DFT (PBEsol) gives the (010) surface of Ag2SnSSe2 (space group Cmc21) (10.9 Å film) an electron affinity χ of 4.93 eV.
r2SCAN+rVV10 predicts that a sheet of AlSiTe (space group R-3m) (1 layer) has an electron affinity χ of 3.36 eV.